Simulation summary

r2SCAN+rVV10 on rescaled PBEsol geometries run on Ag (Fm3̄m, no. 225), (7 7 1̄)-oriented surface, unreconstructed (110) vicinal (remark: not checked against measurements) finished: surface energy = 1.3 J/m2
PBEsol on r2SCAN+rVV10 geometries run on slab model of the tetragonal Hf₀.₅Zr₀.₅O₂ (101) surface (P42/nmc, free-standing, 5 cation layers), indices for lattice parameters 3.6, 3.6 and 5.2 Å, cation planes alternately Hf and Zr, ε_biaxial = +3%, pristine surfaces (remark: not checked against measurements; it may have no barrier to the lower form; only metastable) finished: surface energy (mean of both faces, relative to the equally strained crystal) = 1.3 J/m2, energy relative to the bulk monoclinic (P21/c) phase without strain = 539.7 meV per cation, vacuum level at the polarization's positive face minus that at its negative face = -0.10 eV
HSE06 on r2SCAN+rVV10 geometries run on free-standing (001) slab of polar orthorhombic (Pca21) HfO₂ with 6 cation layers, polar c axis, F⁻ adsorption on the positive face and H⁺ adsorption on the negative face, 1 of each per 26 Å² surface cell (remark: not checked against measurements) finished: surface energy (mean of both faces, relative to the crystal and free HF at 0 K) = 1.2 J/m2, energy relative to the bulk monoclinic (P21/c) phase and free HF at 0 K = 397.9 meV per cation, energy of the crystal that it was cut from relative to the bulk monoclinic (P21/c) phase = 72.4 meV per cation
r2SCAN on r2SCAN+rVV10 geometries run on a free-standing (011) film of 8 cation layers cut from monoclinic (P21/c) ZrO2, at -3% biaxial strain, bare (remark: not checked against measurements) finished: surface energy (mean of both faces, relative to the equally strained crystal) = 1.5 J/m2, energy relative to the bulk monoclinic (P21/c) phase without strain = 505.1 meV per cation, energy of the equally strained crystal that it was cut from relative to the bulk monoclinic (P21/c) phase without strain = 77.0 meV per cation, magnitude of the difference between its faces' vacuum levels = 0.00 eV
r2SCAN on r2SCAN+rVV10 geometries run on a free-standing (11-20) film of 6 cation layers cut from α (corundum, R-3c) Al2O3, indexed on a 4.8 × 4.8 × 13.0 Å cell, bare (remark: not checked against measurements) finished: surface energy (mean of both faces) = 2.3 J/m2, energy relative to the bulk α (corundum, R-3c) phase = 423.4 meV per cation, magnitude of the difference between its faces' vacuum levels = 0.00 eV
optB88-vdW//rev-vdW-DF2 run on PtSi (Pnma), (011) surface, outer planes as cut: Si2/Pt2/Pt2/Si2 at depths of 0.0/0.9/1.2/2.1 Å, axes: 5.7 × 3.6 × 6.0 Å (remark: not checked against measurements) finished: surface energy = 1.2 J/m2
HSE06 on r2SCAN+rVV10 geometries run on free-standing rutile (P42/mnm) TiO₂(100) slab with 8 cation layers, before adsorption (remark: not checked against measurements) finished: surface energy (mean of both faces) = 0.8 J/m2, magnitude of the difference between its faces' vacuum levels = 0.01 eV
optB88-vdW//rev-vdW-DF2 run on (111) TiSi₂ surface (Fddd, no. 70), outer planes as cut: Ti/Si/Si/Si at depths of 0.0/0.3/1.3/1.5 Å, axes: 4.8 × 8.3 × 8.5 Å (remark: not checked against measurements; in this method the crystal is unstable against its neighbouring phases) finished: surface energy = 2.2 J/m2
GGA-PBEsol run on W (Im3̄m, no. 229), (4 3 1̄)-oriented surface, unreconstructed (110) vicinal (remark: not checked against measurements) finished: surface energy = 3.8 J/m2
r2SCAN+rVV10 on rescaled PBEsol geometries run on (101̄0) Ru surface (P6₃/mmc, no. 194), unreconstructed, terrace termination with the short first interlayer spacing (remark: not checked against measurements) finished: surface energy = 3.5 J/m2
r2SCAN+rVV10//rev-vdW-DF2 run on (110) RhSi surface (Pnma, no. 62), outer planes as cut: Rh2/Si/Si/Rh2 at depths of 0.0/0.5/0.9/1.4 Å, axes: 5.6 × 3.1 × 6.4 Å (remark: not checked against measurements) finished: surface energy (at mid-range chemical potentials) = 2.5 J/m2
r2SCAN on r2SCAN+rVV10 geometries run on a free-standing (101) film of 6 cation layers cut from rutile (P42/mnm) GeO2, bare (remark: not checked against measurements) finished: surface energy (mean of both faces) = 1.8 J/m2, energy relative to the bulk rutile (P42/mnm) phase = 431.6 meV per cation, magnitude of the difference between its faces' vacuum levels = 0.01 eV